Formula	Space group	System	Functional	DOS within ~0.2 eV of EF [states/eV per atom]
RuGa	Pnma	fixed AuGa cell	r2SCAN+rVV10	1.267